Simulation summary

Task: estimate the harmonic transition-state theory on r2SCAN+rVV10//rev-vdW-DF2 result for the reaction dmpd* → CH3C(CH)CHC(CH2)CH3* + H* on Ru(10-15) (dmpd: 2,4-dimethylpentadienyl) (remark: the same calculation in rev-vdW-DF2 missed its lab check on barriers).
Answer: log10 of the forward rate constant in s⁻¹ (200 °C) 6.0, log10 of the forward rate constant in s⁻¹ (300 °C) 7.3, log10 of the forward rate constant in s⁻¹ (400 °C) 8.3 and log10 of the backward rate constant in s⁻¹ (300 °C, per site at unit coverages) 8.0